First-principles data

Compound  System  Method  Remark  Result
atomic N adsorbate on the Mo(100) slab  1.3 × 10¹⁴ N atoms/cm², lowest-energy position  rev-vdW-DF2  run without spin, though it may be magnetic  maximum host-atom displacement 0.36 Å; elastic strain energy stored in the host lattice 0.39 eV
subsurface fluorine occupying an interstitial position in Cu(111)  least strongly bound atom of the F adlayer (5.9 nm⁻², 3 per cell), lowest-energy site at a depth of up to 2.15 Å, other adatoms remaining on the surface  rev-vdW-DF2  a host atom moved far off its site; metastable, as a structure with another adatom moved lies lower  maximum host-atom displacement induced by all F atoms in the cell 1.27 Å; host-lattice strain energy per cell due to all F atoms 1.60 eV
subsurface O interstitial in TiSi(210) (Si/Ti termination)  axes b < c < a, the most weakly bound atom of an adsorbed layer of 5.1 O atoms/nm² (5 per cell), with the others left on the surface, most stable site 2.15 to 4.3 Å deep  rev-vdW-DF2  -  maximum host-atom displacement induced by all O atoms in the cell 0.34 Å; host-lattice strain energy per cell due to all O atoms 1.65 eV
activated complex for chlorine diffusion into the (110) face of CoSi$_2$ terminated by cobalt and silicon  1.2 chlorine atoms nm⁻², on the path linking the energetically preferred surface and subsurface (to 2.15 Å depth) positions  rev-vdW-DF2  the saddle leads to a state with a displaced host atom  maximum host-atom displacement 0.81 Å; elastic strain energy stored in the host lattice 3.69 eV